When the reaction C3H9OSi* + H* → C3H10OSi at a full inhibitor layer of (diethylamino)trimethylsilane (bound by SiMe3(NEt2) + H* → SiC3H9* + C4H11N; 2.8 per nm²) on amorphous SiO2 with 4.1 OH per nm² (1.45 nm² cell) is calculated with transition-state theory on ωB97M-V//r2SCAN+rVV10 (remark: r2SCAN+rVV10 missed its lab check on layers' densities and losses; a lower path may exist; an unconfirmed saddle; one patch of a glass that a learned potential made; the loss may only thin the layer; the slab has a lower form; with estimated vibrations), the log₁₀ of the net reaction rate per surface site (s⁻¹) at 150 °C, side reactions ignored is -5.7, the log₁₀ of the net reaction rate per surface site (s⁻¹) at 250 °C, side reactions ignored is -1.7, the log₁₀ of the net reaction rate per surface site (s⁻¹) at 350 °C, side reactions ignored is 0.8 and the log₁₀ of the net reaction rate per surface site (s⁻¹) at 450 °C, side reactions ignored is 2.6.